DFT results

LAK on r²SCAN geometries predicts that an O atom (bonded to 2 In and 2 Zn; 2.72 Å from the defect) at interstitial H (charge +1; as a hydroxyl; nearest metals Zn at 2.3 Å, Zn at 2.4 Å, Zn at 2.4 Å, In at 2.5 Å and Ga at 3.0 Å) in amorphous In-Ga-Zn oxide (In:Ga:Zn = 4:2:3) (remark: such values missed their lab check; a learned potential made the glass; the sign means little, as η is near 1) has a quadrupole coupling C_Q of ¹⁷O of -1.65 MHz.